{"formula": "intermetallic TiPt6Sn", "sg": "P4/mmm, tetragonal", "case": "neutral Ti-on-Sn antisite, 32-atom cell, from the pure elements", "xc": "r2SCAN", "E_f [eV]": -1.9}
{"formula": "intermetallic Ir2Co5Ni3", "sg": "Cm, monoclinic", "case": "neutral missing Ni atom (site 2 of 3), 30-atom cell, from the pure elements", "xc": "PBEsol", "E_f [eV]": 1.9}
{"formula": "yttrium niobium boride (YNb2B6)", "sg": "P6/mmm, hexagonal", "xc": "r2SCAN", "average DOS within approximately ±0.2 eV of the Fermi level [states/eV per atom]": 0.226}
{"formula": "intermetallic Ca4ZnAl", "sg": "P4/mmm, tetragonal", "case": "(110) surface, 10.4 Å film", "xc": "MACE-MPA-0 (machine-learned potential)", "surface energy [J m-2]": 0.6}
{"formula": "calcium manganese gallium germanide (Ca3MnGa3Ge2)", "sg": "P-62m, hexagonal", "case": "(10-10) surface, 6.0 Å film", "xc": "PBEsol+DMFT", "largest persistent d-electron local moment in the paramagnet [μB]": 3.547, "max. instantaneous d moment [μB]": 3.673}
{"formula": "nickel platinum fluoride (Ni2PtF8)", "sg": "C2/m, monoclinic", "xc": "PBEsol+SOC", "remark": "not the ground state", "total magnetic moment per atom [Bohr magnetons per atom]": 0.4}
{"formula": "intermetallic FeRhPdZn", "sg": "F-43m, cubic", "xc": "LDA", "remark": "doubtful: it includes the strain energy of another functional's geometry", "formation enthalpy [eV atom⁻¹]": -0.2}
{"formula": "intermetallic TaRuPtPd", "sg": "Pmmm, orthorhombic", "case": "neutral Ru-on-Ta antisite, 32-atom cell, from the pure elements", "xc": "HSE06", "remark": "doubtful: it includes the strain energy of another functional's geometry", "E_f [eV]": 4.2}